Computed values

low-temperature monoclinic bismuth orthophosphate, 300 K | r2SCAN meta-GGA | lattice thermal conductivity within one 100 nm grain (a) 1.6 W/(m K) | lattice thermal conductivity within one 100 nm grain (b) 1.2 W/(m K) | lattice thermal conductivity within one 100 nm grain (c) 1.5 W/(m K)